α-cristobalite SiO₂(101) at a single-silanol coverage of 4.9 groups/nm², etch step (*O)3SiCl + HF(g) + H2O(g) → (*O)2SiClF + *OH + H2O(g) (HF breaking the Si-O back bond, with H2O as the proton's relay), 1.63 nm² cell
functional: RPBE//r²SCAN+rVV10
remark: r2SCAN+rVV10 missed its lab check on barriers; a higher saddle may lie on the way; a lower path may exist
activation energy E_a with respect to the adsorbed reactant state: 1.98 eV
transition-state energy minus the sum of the isolated reactant energies: 1.19 eV
energy barrier for the back reaction from the adsorbed product complex: 0.71 eV

fluorinated α-Al₂O₃ (0001) surface with an F coverage of 15.3 nm⁻², ligand transfer F* + AlCl3 → Cl* + AlFCl2, which hands Cl to a top Al atom (originally bonded to 3 O and 3 F), 1.37 nm² cell
functional: ωB97M-V//r²SCAN+rVV10
remark: r2SCAN+rVV10 missed its lab check on barriers; a surface atom is also pulled from its site
energy barrier from the adsorbed state: 1.51 eV
relative energy of the transition state, with the separated reactants as zero: 1.07 eV
energy barrier of the back reaction from the adsorbed products: 0.29 eV

hydrogen-passivated silicon (001) surface with 2×1 periodicity, reaction Si2H6(g) + H* → Si2H5* + H2(g) (exchange with a surface group; the molecule's Si atom gives one of its own H atoms to the leaving group, and takes the surface's) at a surface Ge atom next to Ge, 2.36 nm² cell
functional: rev-vdW-DF2//r²SCAN+rVV10
remark: not checked against measurements
energy barrier measured from the adsorbed state: 2.09 eV
ΔE‡ measured from the infinitely separated reactants: 1.74 eV
reverse barrier height with respect to the products in their adsorbed state: 2.28 eV
overall energy barrier including desorption (largest rise from any state to a later one): 2.09 eV

clean AlN(0001)-2×2 with Al adatoms, reaction N2H4(g) → N2H3* + H* (dissociative adsorption; N2H3 goes to the Al rest atom and H to the Al adatom) at an adatom and the nearest rest atom (bare Al and bare Al), 1.00 nm² cell
functional: RPBE//r²SCAN+rVV10
remark: r2SCAN+rVV10 missed its lab check on barriers
energy barrier measured from the adsorbed state: 0.72 eV
ΔE‡ measured from the infinitely separated reactants: -0.51 eV
activation energy of the reverse reaction: 1.12 eV